DFT results

| Formula | Case | Functional | Remark | Result |
|---|---|---|---|---|
| amorphous SiO2 with 4.1 OH per nm² | reaction [CHO2]* + Mo(CO)6 → [CHO2]Mo(CO)5* + CO at a full inhibitor layer of HCOOH (bound by HCOOH + OH* → CHO2* + H2O; 4.1 per nm²), less one molecule per cell,, 1.45 nm² cell, gas at 10 Pa | transition-state theory on HSE06-D3(BJ)//r2SCAN+rVV10 | not checked against measurements; from a constrained structure, not a true saddle; one patch of a glass that a learned potential made; the slab has a lower form; with estimated vibrations | log10(r<sub>net</sub> / s⁻¹) per site at 150 °C, competing reactions neglected -8.6; log10(r<sub>net</sub> / s⁻¹) per site at 250 °C, competing reactions neglected -6.9; log10(r<sub>net</sub> / s⁻¹) per site at 350 °C, competing reactions neglected -5.7 |
| amorphous Al<sub>2</sub>O<sub>3</sub> surface bearing 7.2 OH groups per nm² | reaction O-[C2H6ClSi]* + MoCl5 → O-MoCl4* + [C2H6ClSi]Cl at a full inhibitor layer of dichlorodimethylsilane (bound by SiMe2Cl2 + H* → SiC2H6Cl* + HCl; 3.6 per nm²), less one molecule per cell,, 1.11 nm² supercell, gas pressure 10 Pa | transition-state theory on optB88-vdW//r2SCAN+rVV10 | not checked against measurements; an unconfirmed saddle; one patch of a glass that a learned potential made; the separated products may be too high; the slab has a lower form; with estimated vibrations | log10(r<sub>net</sub> / s⁻¹) per site at 250 °C, competing reactions neglected -8.8; log10(r<sub>net</sub> / s⁻¹) per site at 400 °C, competing reactions neglected -7.4; log10(r<sub>net</sub> / s⁻¹) per site at 550 °C, competing reactions neglected -6.4 |
| pristine W(110) | reaction HfCl4 → HfCl3* + Cl* at a full inhibitor layer of iodoethane (bound by EtI → C2H4* + I* + ½ H2; 2.7 per nm²), 1.48 nm² supercell, gas pressure 10 Pa | transition-state theory on rev-vdW-DF2//r2SCAN+rVV10 | not checked against measurements; no saddle was found; the inhibitors move aside, over an unknown barrier; the product can fall back, so it assumes a further step that takes 1 s; the products lie above the transition state; with estimated vibrations | log10(r<sub>net</sub> / s⁻¹) per site at 150 °C, competing reactions neglected -13.8; log10(r<sub>net</sub> / s⁻¹) per site at 250 °C, competing reactions neglected -13.8; log10(r<sub>net</sub> / s⁻¹) per site at 350 °C, competing reactions neglected -13.8 |
| bare Cu(111) | reaction OctPO3H2 → C8H18O3P* + H* (by C-H scission; OctPO3H2 = octylphosphonic acid), 1.48 nm² cell, gas at 10 Pa | transition-state theory on optB88-vdW//r2SCAN+rVV10 | r2SCAN+rVV10 missed its lab check on sticking probabilities; assumes that the H is carried off; crowded by its periodic images; with estimated vibrations | log10(r<sub>net</sub> / s⁻¹) per site at 150 °C, competing reactions neglected -5.8; log10(r<sub>net</sub> / s⁻¹) per site at 250 °C, competing reactions neglected -2.4; log10(r<sub>net</sub> / s⁻¹) per site at 350 °C, competing reactions neglected -2.1; log10(r<sub>net</sub> / s⁻¹) per site at 450 °C, competing reactions neglected -2.2 |
| pristine (100) surface of TiN | reaction [CH3O]* + Ru(EtCp)2 → EtCp* + [CH3O]Ru(EtCp) (Ru(EtCp)2 = bis(ethylcyclopentadienyl)ruthenium) at a full inhibitor layer of trimethoxy(propyl)silane (bound by Si(nPr)(OMe)3 → SiC5H13O2* + CH3O*; 1.7 per nm²), 1.78 nm² supercell, gas pressure 10 Pa | transition-state theory on r2SCAN+rVV10 | not checked against measurements; from a constrained structure, not a true saddle; its electronic state is in doubt; the final products' energy is unknown; with estimated vibrations | log10(r<sub>net</sub> / s⁻¹) per site at 150 °C, competing reactions neglected -65.8; log10(r<sub>net</sub> / s⁻¹) per site at 250 °C, competing reactions neglected -53.4; log10(r<sub>net</sub> / s⁻¹) per site at 350 °C, competing reactions neglected -45.0 |
| clean C54-TiSi<sub>2</sub>(001) | reaction Ru(tmm)(CO)3 → Ru(tmm)(CO)2* + CO* (Ru(tmm)(CO)3 = tricarbonyl(trimethylenemethane)ruthenium) at a full inhibitor layer of aniline (bound by aniline → C6H6N* + H*; 4.5 per nm²), 1.57 nm² supercell, gas pressure 10 Pa | transition-state theory on optB88-vdW//r2SCAN+rVV10 | not checked against measurements; from a constrained structure, not a true saddle; the final products' energy is unknown; the inhibitors move aside, over an unknown barrier; the slab has a lower form; with estimated vibrations | log10(r<sub>net</sub> / s⁻¹) per site at 150 °C, competing reactions neglected -55.1; log10(r<sub>net</sub> / s⁻¹) per site at 250 °C, competing reactions neglected -45.0; log10(r<sub>net</sub> / s⁻¹) per site at 350 °C, competing reactions neglected -38.1 |
| a-Si<sub>3</sub>N<sub>4</sub> with 4.3 NH<sub>2</sub>/nm² and 4.3 NH/nm² | reaction [CHO2]* + Hf(NMe2)4 → NMe2* + [CHO2]Hf(NMe2)3 (Hf(NMe2)4 = tetrakis(dimethylamido)hafnium) at a full inhibitor layer of HCOOH (bound by HCOOH + NH2* → CHO2* + NH3; 4.3 per nm²), less one molecule per cell,, 1.16 nm² supercell, gas pressure 10 Pa | transition-state theory on r2SCAN+rVV10 | not checked against measurements; an unconfirmed saddle; its edge-sharing tetrahedra may be unusually reactive; one patch of a glass that a learned potential made; the slab has a lower form; with estimated vibrations | log10(r<sub>net</sub> / s⁻¹) per site at 150 °C, competing reactions neglected -5.1; log10(r<sub>net</sub> / s⁻¹) per site at 250 °C, competing reactions neglected -5.2; log10(r<sub>net</sub> / s⁻¹) per site at 350 °C, competing reactions neglected -5.3 |
| pristine Pt(111) | reaction [C4H9S]* + HfCl4 → Cl* + [C4H9S]HfCl3 at a full inhibitor layer of butanethiol (bound by BuSH → C4H9S* + ½ H2; 5.4 per nm²), less one molecule per cell,, 1.67 nm² supercell, gas pressure 10 Pa | transition-state theory on optB88-vdW//r2SCAN+rVV10 | not checked against measurements; no saddle was found; the products lie above the transition state; with estimated vibrations | log10(r<sub>net</sub> / s⁻¹) per site at 150 °C, competing reactions neglected -4.0; log10(r<sub>net</sub> / s⁻¹) per site at 250 °C, competing reactions neglected -2.0; log10(r<sub>net</sub> / s⁻¹) per site at 350 °C, competing reactions neglected -0.7 |
| pristine Ru(0001) | reaction HfCp(NMe2)3 → Hf(C5H5)(NMe2)2* + NMe2* (HfCp(NMe2)3 = (cyclopentadienyl)tris(dimethylamido)hafnium) at a full inhibitor layer of trimethoxy(propyl)silane (bound by Si(nPr)(OMe)3 → SiC6H15O3* + ½ H2; 1.9 per nm²), 1.57 nm² supercell, gas pressure 10 Pa | transition-state theory on rev-vdW-DF2//r2SCAN+rVV10 | not checked against measurements; a product has no bond to the surface, and might desorb; the inhibitors move aside, over an unknown barrier; the product can fall back, so it assumes a further step that takes 1 s; with estimated vibrations | log10(r<sub>net</sub> / s⁻¹) per site at 150 °C, competing reactions neglected -36.9; log10(r<sub>net</sub> / s⁻¹) per site at 250 °C, competing reactions neglected -33.8; log10(r<sub>net</sub> / s⁻¹) per site at 350 °C, competing reactions neglected -31.6 |
| hydroxylated wurtzite ZnO(0001), with 5.6 bridging OH per nm² | reaction Hf(NMe2)4 → Hf(NMe2)3* + NMe2* (with further changes of bonds; Hf(NMe2)4 = tetrakis(dimethylamido)hafnium), 1.08 nm² cell, gas at 10 Pa | transition-state theory on rev-vdW-DF2//r2SCAN+rVV10 | this method missed its lab check on sticking probabilities; crowded by its periodic images; includes a rearrangement of the surface; other bonds change too; the polar slab has an unscreened field; the saddle may be that of another motion; with estimated vibrations | log10(r<sub>net</sub> / s⁻¹) per site at 150 °C, competing reactions neglected 4.1; log10(r<sub>net</sub> / s⁻¹) per site at 250 °C, competing reactions neglected 4.1; log10(r<sub>net</sub> / s⁻¹) per site at 350 °C, competing reactions neglected 4.0; log10(r<sub>net</sub> / s⁻¹) per site at 450 °C, competing reactions neglected 3.6 |
| a-HfO<sub>2</sub> with 6.7 F/nm² | reaction F* + RuO4 → RuO4F* (bound by one of its O in the place of that F), 1.19 nm² supercell, gas pressure 10 Pa | transition-state theory on rev-vdW-DF2//r2SCAN+rVV10 | this method missed its lab check on sticking probabilities; one patch of a glass that a learned potential made; the product can fall back, so it assumes a further step that takes 1 s; the slab has a lower form | log10(r<sub>net</sub> / s⁻¹) per site at 150 °C, competing reactions neglected -20.7; log10(r<sub>net</sub> / s⁻¹) per site at 250 °C, competing reactions neglected -19.2; log10(r<sub>net</sub> / s⁻¹) per site at 350 °C, competing reactions neglected -18.1; log10(r<sub>net</sub> / s⁻¹) per site at 450 °C, competing reactions neglected -17.3 |
| hydroxylated m-ZrO<sub>2</sub>(-111) surface (4.5 bridging OH/nm²) | reaction [C4H9S]* + Ru(EtCp)2 → EtCp* + [C4H9S]Ru(EtCp)* (Ru(EtCp)2 = bis(ethylcyclopentadienyl)ruthenium) at a full inhibitor layer of butanethiol (bound by BuSH + OH* → C4H9S* + H2O; 3.0 per nm²), less one molecule per cell,, 1.33 nm² supercell, gas pressure 10 Pa | transition-state theory on HSE06-D3(BJ)//r2SCAN+rVV10 | not checked against measurements; from a constrained structure, not a true saddle; the product can fall back, so it assumes a further step that takes 1 s; the separated products may be too high; with estimated vibrations | log10(r<sub>net</sub> / s⁻¹) per site at 150 °C, competing reactions neglected -22.9; log10(r<sub>net</sub> / s⁻¹) per site at 250 °C, competing reactions neglected -21.0; log10(r<sub>net</sub> / s⁻¹) per site at 350 °C, competing reactions neglected -20.0 |
| AlN(0001) with 3/4 ML NH<sub>2</sub> and 1/4 ML NH<sub>3</sub> on the top-layer Al atoms | reaction N-H* + HfCl4 → N-HfCl3* + HCl, 1.00 nm² supercell, gas pressure 10 Pa | transition-state theory on rev-vdW-DF2//r2SCAN+rVV10 | this method missed its lab check on sticking probabilities; the polar slab has an unscreened field | log10(r<sub>net</sub> / s⁻¹) per site at 150 °C, competing reactions neglected 3.2; log10(r<sub>net</sub> / s⁻¹) per site at 250 °C, competing reactions neglected 2.5; log10(r<sub>net</sub> / s⁻¹) per site at 350 °C, competing reactions neglected 1.8; log10(r<sub>net</sub> / s⁻¹) per site at 450 °C, competing reactions neglected 1.4 |
| pristine Mo(110) | reaction MoCl5 → MoCl4* + Cl* at a full inhibitor layer of acetylacetone (enol) (bound by Hacac → C5H7O2* + ½ H2; 3.3 per nm²), less one molecule per cell,, 1.54 nm² supercell, gas pressure 10 Pa | transition-state theory on optB88-vdW//r2SCAN+rVV10 | not checked against measurements; an unconfirmed saddle; the product can fall back, so it assumes a further step that takes 1 s; with estimated vibrations | log10(r<sub>net</sub> / s⁻¹) per site at 250 °C, competing reactions neglected -4.5; log10(r<sub>net</sub> / s⁻¹) per site at 400 °C, competing reactions neglected -3.5; log10(r<sub>net</sub> / s⁻¹) per site at 550 °C, competing reactions neglected -2.8 |